Computed values

## hexagonal gallium nitride, pair made of a B substitutional on Ga and an In substitutional on Ga, charge +1, spin 1/2, about C1 symmetry, nucleus: B with 3 N at 1.51 to 1.54 Å, part of the defect, 2.78 Å from the atom with the most spin
DD-PBE0 on HSE06 geometries results
isotropic ¹¹B hyperfine coupling a: 0.12 MHz
axial ¹¹B hyperfine coupling b (A∥ = a + 2b): 0.61 MHz
quadrupole coupling eQVzz/h of ¹¹B: 3.66 MHz
net spin on the atom (in its Voronoi cell): 0.000 electrons

## MgO (Fm-3m), B on Mg's site next to Ga on Mg's site, charge +1, spin 1/2, about Cs symmetry, nucleus: B with 3 O at 1.53 Å and 3 Mg at 2.53 Å, part of the defect and with the most spin
PBEsol on HSE06 geometries results
remark: this charge is never the stable one
isotropic ¹¹B hyperfine coupling a: 540 MHz
axial ¹¹B hyperfine coupling b (A∥ = a + 2b): 29.7 MHz
quadrupole coupling eQVzz/h of ¹¹B: -0.65 MHz
net spin on the atom (in its Voronoi cell): 0.532 electrons

## carbon (Fd$\bar{3}$m), pair made of a B substitutional and an O substitutional, charge -2, spin 1/2, about C1 symmetry, nucleus: B with 1 O at 1.44 Å and 3 C at 1.57 to 1.61 Å, part of the defect, 2.77 Å from the atom with the most spin
HSE06 results
remark: in a test radical the isotropic part was over 25% off the all-electron value
isotropic ¹¹B hyperfine coupling a: -2.25 MHz
axial ¹¹B hyperfine coupling b (A∥ = a + 2b): 1.19 MHz

## h-BN (P63/mmc), B on N's site next to B on N's site, at the measured lattice, charge +1, spin 1/2, about Cs symmetry, nucleus: B with 2 N at 1.44 to 1.45 Å and 1 B at 1.79 Å, 1.79 Å from the atom with the most spin, mean of 2 alike
PBEsol on HSE06 geometries results
isotropic ¹¹B hyperfine coupling a: -6.49 MHz
axial ¹¹B hyperfine coupling b (A∥ = a + 2b): 0.52 MHz
quadrupole coupling eQVzz/h of ¹¹B: 3.30 MHz
net spin on the atom (in its Voronoi cell): 0.007 electrons